- SbCl3 (R3c): PBE+D3, averaged at 300 K avg. mh* 0.72 m_0
- BiPdNbO5 (Pm): r²SCAN+rVV10, averaged at 300 K avg. mh* 1.94 m_0
- Sn2SiSe4 (Pc): r²SCAN, averaged at 300 K avg. mh* 0.28 m_0
- hexagonal Rb3Bi (P63/mmc): r²SCAN+rVV10, averaged at 300 K avg. mh* 2.53 m_0